Calculated properties

formula & space group & system & theory & result \\
\hline
VS$_2$ & - & ultrathin sheet & PBEsol & DOS within ~0.2 eV of E$_F$ 0.339 states/eV per atom; spin polarisation of the electronic states near the Fermi level -14.16 %; maximum local spin moment 0.784 μ_B \\
ZrWSi4 & C2/m & on the lattice of NbWSi4 & LDA & DOS within ~0.2 eV of E$_F$ 0.312 states/eV per atom \\